compound	space group	case	functional	remark	result
GeK2MgSe4	I-42m	(100) surface plane, film thickness 11.9 Å	TM	doubtful: it includes the strain energy of another functional's geometry	surface energy 0.32 J/m²
La2ZnO4	P-1	-	RS-DDH	-	calculated widest gap near the Fermi level 5.409 eV; calculated gap between filled and empty levels 5.409 eV
NaBiF6	R-3	Mg substituting for Na, 1 in 4	PET-OMat-S (machine-learned potential)	-	substitution energy -2.98 eV
Al3GePt4Y2	P-4m2	neutral vacancy on the aluminum sublattice (4-fold site), 30 atoms per supercell	HSE06	-	density of states within about 0.4 eV of the Fermi level 0.368 states/eV per atom